{"formula": "oxygen vacancy near the a-La2O3/a-SiO2 interface", "case": "3.1 Å into the amorphous La2O3 from interface 1", "xc": "r²SCAN", "remark": "one site in one model; shallow levels aren't counted; a lower structure may be missing", "stable charge with the Fermi level at the VBM of amorphous La2O3 [e]": 2, "stable charge with the Fermi level at the CBM of amorphous La2O3 [e]": -1}
{"formula": "interstitial-type H defect near the boundary of non-crystalline La2O3 on non-crystalline HfO2", "case": "6.3 Å into the amorphous La2O3 from interface 2, bonded to 1 O at charge +1, bonded to 4 La at charge -1", "xc": "HISS", "remark": "one site in one model; shallow levels aren't counted; its depth differs with its charge", "stable charge with the Fermi level at the VBM of amorphous La2O3 [e]": 1, "stable charge with the Fermi level at the CBM of amorphous La2O3 [e]": -1}